We ran r2SCAN+rVV10 on a Pb atom occupying an In lattice site in ClHgIn (No. 139) (1 out of 10) and found that its DOS within ~0.4 eV of E_F is 0.194 states/eV per atom.
We ran TM on AlBi₄PbSr₂ (No. 51) and found that its DOS within ~0.4 eV of E_F is 0.500 states/eV per atom.
When Mo₃NbV (No. 63) is calculated with r2SCAN meta-GGA, the formation energy per atom is -0.11 eV per atom.
We ran DFT (PBEsol) on CaGeN₂SiSr (No. 6) and found that its formation energy per atom is -0.76 eV per atom.